DFT results

r2SCAN predicts that the Rh2Hg2B (010) surface (Cmcm) has a surface energy σ of 0.5 J/m².
r2SCAN gives Li3Rh2Ga (Fddd) a rigidity modulus of 24 GPa and a modulus of elasticity in tension of 66 GPa.
r2SCAN gives C16 Zr2Rh an elongation of the equilibrium crystal habit of 1.1, an equilibrium crystal shape (ECS) flatness of 1, a Wulff-averaged surface energy of 1.77 J/m², an energy of formation of a 5 nm nanocrystal of -0.312 eV per atom and a Wulff shape sphericity Ψ of 0.97.
r2SCAN+rVV10 gives the Ag2HgSiTe3Se (11-1) surface (Cm) a surface energy σ of 0.4 J/m².
r2SCAN predicts that a neutral Ga vacancy in GaAl4Sb5 (Imm2) has a total magnetic moment change ΔM upon vacancy formation of 1.69 μB.
r2SCAN predicts that FeNi5Al2 (Cmmm) (elements: metals) has a formation energy of the most stable exchange antisite pair of 0.12 eV.
r2SCAN+U+rVV10 gives Ba16CaMn7I48 (P-1) a rigidity modulus of 9 GPa and a modulus of elasticity in tension of 24 GPa.
r2SCAN gives Y16HgSi31 (Fmm2) a computed band-gap energy of 0.0 eV.
r2SCAN predicts that Ti2Ag (I4/mmm) has a rigidity modulus of 49 GPa and a modulus of elasticity in tension of 130 GPa.
r2SCAN gives a dilute Hf solute in GaTi8N4 (I4/m) a solution enthalpy ΔH_sol of hafnium of -0.15 eV, a solution enthalpy ΔH_sol of Hf at the solid solubility limit of 0.21 eV and a V(cell with one Hf solute) − V(pristine cell) of 3.7 Å3.
r2SCAN+rVV10 gives BaSc2Te4 (Pnma) an enthalpy of formation of -1.7 eV per atom.
r2SCAN+rVV10 gives Ca2V3O8 (C2/m) a DOS effective mass of electrons mde of 1.44 m_0, a hole density-of-states effective mass of 5.11 m_0, a closest approach in energy of the next band to the lowest conduction band in the vicinity of the CBM of 0.52 eV, a minimum directional electron effective mass of 1.56 m_0, a largest principal value of the conduction-band effective mass tensor of 5.32 m_0 and an energy separation between the CBM and the opposite-spin conduction band edge of 0.64 eV.
r2SCAN predicts that Y2Al3Si (Pmm2) has a mass per unit volume of 3.77 g/cm^3, a formation energy with respect to competing phases of 44 meV/atom, a cohesive energy of 4.53 eV per atom and a N(EF) of 0.37 per eV per atom.
HSE06 predicts that Ca3SnTe4 (R-3m) has a computed lowest direct bandgap of 1.92 eV and a computed band-gap energy (incl. SOC) of 1.70 eV.
DD-r2SCANH with spin-orbit coupling gives Mg4CdTe5 (P3m1) a DD-r²SCANH Eg(min. direct) − Eg(fundamental) of 0.00 eV.
r2SCAN+rVV10 gives ZnInAsTe (R3m) (remark: no self-trapped carrier was found) an EST(h⁺) of 0.00 eV.
r2SCAN gives LaMn2Si2 (I4/mmm) a bulk modulus K of 87 GPa.
DD-r2SCANH with spin-orbit coupling gives Cd5SeS4 (I-4m2) a computed band-gap energy of 2.3 eV.
r2SCAN gives the (110) surface of BaSrZnWO6 (F-43m) an ionization potential of 5.9 eV.
the study of a defect (r2SCAN+rVV10, against HSE06's band edges) predicts that As on Se's site in Mg4Se3S (R3m) has a defect formation energy at mid-gap under the most favorable growth conditions of 1.25 eV.
r2SCAN gives the KTbPdO3 (001) surface (C2/m) a surface energy σ of 0.5 J/m².
r2SCAN predicts that the R-Nb2O5 (311) surface has an ionization potential of 8.9 eV. In the lab, Nb2O5 (phase not stated) shows an ionisation energy of 7.79 eV.
r2SCAN+rVV10 predicts that the KOs2O6 (001) surface (P-1) has a surface energy σ of 0.7 J/m².
r2SCAN+rVV10 predicts that CO2 (Pa-3) has a rigidity modulus of 6 GPa and a modulus of elasticity in tension of 16 GPa. When it is measured, the Young's modulus is 13.12 GPa (solid, 80 K).